First-principles data

According to revTPSS, Sn2ZrTiO6 (P4mm) (remark: doubtful) has a me* of 0.88 m_0.

According to rev-vdW-DF2, AlB2N3 (Amm2) has a theoretical minimum direct band gap of 2.989 eV.

At the MACE-MPA-0 (machine-learned potential) level, Fe2Pt3Co3 (R3m) shows an elastic stiffness constant C44 of 47.18 GPa.

According to PET-OMat-S (machine-learned potential), AlInGaN3 (P4mm) has an arithmetic mean of the Voigt and Reuss shear moduli of 88.39 GPa, a Young's modulus (Voigt–Reuss–Hill average) of 225.3 GPa, an elastic stiffness constant C11 of 445.1 GPa, an elastic stiffness constant C12 of 19.29 GPa, an elastic stiffness constant C13 of 93.68 GPa and an elastic stiffness constant C33 of 230.3 GPa.

At the PBEsol level, ScYSi2O7 (C2) ((100)-plane biaxial strain: +1.6%, cell clamped out of plane) shows a harmonic mean of the directional hole effective masses of 2.681 m_0, an energy relative to the unstrained structure of 5.631 meV/atom and a ⟨σ∥⟩ (tension positive) of 4.752 GPa.

According to GFN1-xTB (tight binding), Ga4AlSbAs4 (I-4m2) has an arithmetic mean of the Voigt and Reuss shear moduli of 26.19 GPa, a Young's modulus (Voigt–Reuss–Hill average) of 68.23 GPa, an elastic stiffness constant C11 of 97.57 GPa, an elastic stiffness constant C12 of 30.31 GPa, an elastic stiffness constant C13 of 45.52 GPa and an elastic stiffness constant C33 of 80.46 GPa.

According to PBE, MoTi3Si4 (Pm) has an a-axis lattice constant of 4.979 Å, a unit-cell parameter b of 3.671 Å, a unit cell dimension c of 6.442 Å, a ρ_calc of 4.962 g/cm^3, an average nearest-neighbor distance ⟨dNN⟩ of 2.477 Å and a conventional-cell β of 90.61 deg.

According to PBEsol, Bi2Mg (Cmcm) has a density of states within about 0.2 eV of the Fermi energy of 0.529 states/eV per atom.